Within DFT (PBEsol), the (1 0 0) surface of In2AlSb3 (space group I-4m2) (slab thickness = 4.5 Å) is found to have a VBM depth below vacuum of 4.86 eV.
Within HSE06@PBE, a nanosheet of ε-indium monoselenide (space group P-6m2) (3 layers thick) is found to have a VBM depth below vacuum of 5.80 eV.
The (1 0 0) surface of ordered Hf0.5Zr0.5O2 (space group Cmmm) (slab thickness = 6.8 Å) was studied in DFT (PBEsol), where its VBM depth below vacuum equals 7.43 eV.
Within DFT (r2SCAN), the (11-20) surface of O3-type sodium chromium disulfide (slab thickness = 7.1 Å) is found to have a VBM depth below vacuum of 4.58 eV.
Within PBE+D3, the (11-20) surface of cesium hexafluorobromate (space group R-3) (slab thickness = 4.0 Å) is found to have a VBM depth below vacuum of 8.11 eV.
Within DFT (PBEsol), the (11-20) surface of CdMnS2 (space group R3m) (slab thickness = 6.1 Å) (remark: not the ground state) is found to have a VBM depth below vacuum of 4.72 eV.
Within DFT (PBEsol), the (010) surface of BaPSe3 (space group P21/c) (8.1 Å film) is found to have a VBM depth below vacuum of 4.36 eV.
Within HSE06@PBE, the (110) surface of zinc-blende AlP (space group F-43m) (7.8 Å film) is found to have a VBM depth below vacuum of 6.25 eV.
A thin (101)-oriented layer of zirconium dioxide (thickness: approx. 15 Å) was studied in r2SCAN+D3(BJ), where its VBM depth below vacuum equals 7.09 eV.
A nanosheet of PbSnS2 (space group P21/m) (3 layers thick) was studied in hybrid DFT (HSE06) (remark: doubtful), where its VBM depth below vacuum equals 4.95 eV.
Within DFT (r2SCAN), a nanosheet of ZnTiAs2S8 (space group C2) (2 layers thick) is found to have a VBM depth below vacuum of 6.17 eV.
Within hybrid DFT (HSE06), the (11-20) surface of PbCdSSe (space group R3m) (slab thickness = 4.2 Å) is found to have a VBM depth below vacuum of 5.65 eV.